PBEsol run on cubic Zr₂RhZn in Fm-3m finished: bulk modulus = 146 GPa
r2SCAN run on rhombohedral Mg₂Ni₃As in R-3m finished: density of states within about 0.2 eV of the Fermi level = 0.514 states/eV per atom
vdW-DF2 run on cubic NaBaScWO₆ in F-43m (remark: doubtful) finished: mean electron mass = 0.68 electron masses
HSE06 run on trigonal LaSc₂NS₂ in P-3m1 finished: computed band gap = 0.00 eV